Computed values

Ag6Mo10O33 (space group P-1) / r2SCAN / incompressibility: 63 GPa
CdZn2O3 (space group Cmc2_1) / r2SCAN+rVV10 / volume: 13.0 Å^3/atom
Ti4PdZn (space group P4/mmm) / r2SCAN / D_calc: 6.29 g/cc / E_compound − E_competing phases: -5 meV atom⁻¹ / atomization energy per atom: 4.37 eV/atom / DOS(EF): 0.70 per eV per atom
Ca3CoScO6 (space group R-3c), (12-32) face, spin-paired calculation / r2SCAN / E_surf: 1.47 J m-2